At the MACE-MPA-0 (machine-learned potential) level, PtPd2Co3Si3 [Amm2] shows a K0 of 195 GPa.

According to PBEsol, Al6PAs2Sb3 [P3m1] (under biaxial strain of +1.5% in the (0001) plane) has a conduction-band effective mass of 0.22 mₑ.